Calculated properties

OH-terminated α-Al2O3(0001) with 15.3 bridging OH nm⁻², band of the bend of CH bonded to two C and Ru (mixed with the C-C stretch of CH2 bonded to two C; the 7th highest in wavenumber of 7 such; 3 modes per cell) at the reacting site after the step Ru(chd)(CO)3 → Ru(chd)(CO)2* + CO (chd = 1,3-cyclohexadiene), simulation cell of 1.4 nm² by r2SCAN+rVV10 (remark: such values missed their lab check in r2SCAN+rVV10; the product may have lower forms) -> intensity-weighted band centre (harmonic) 863 cm⁻¹, harmonic vibrational frequency upon H-to-D isotopic substitution 675 cm⁻¹